compound; system; theory; remark; result
otherwise adsorbate-free Si(001)(2×1); band of the Ge-Cl stretch of Cl bonded to Ge (one mode per cell) at the reacting site before the step Cl* + H* → HCl(g) (at the two atoms of one dimer (Ge-Cl and Ge-H)), A_cell = 2.4 nm²; rev-vdW-DF2; -; ν̃_harm 362 cm-1
α-cristobalite SiO2(101) with a single-silanol density of 4.9 nm⁻²; "band of the scissor of CH2 bonded to two C (mixed with the antisymmetric deformation of CH3 bonded to O; antisymmetric deformation of CH3 bonded to C; 2 modes per cell) at the reacting site after the step O-H* + Si(nPr)(OMe)3 → O-Si(nPr)(OMe)2* + MeOH, A_cell = 1.6 nm²"; r²SCAN+rVV10; "such values missed their lab check in r2SCAN+rVV10; the product may have lower forms"; "harmonic freq. (intensity-weighted avg.) 1486 cm-1; harmonic frequency of the deuterated isotopologue (D replacing H) 1082 cm-1"